ZnCdS₂ [P4/mmm] | PET-OMAD-S (machine-learned potential) | B0: 84 GPa
TaAg₂LiSe₄ [C2] | PBEsol | formation energy from the elements: -0.40 eV per atom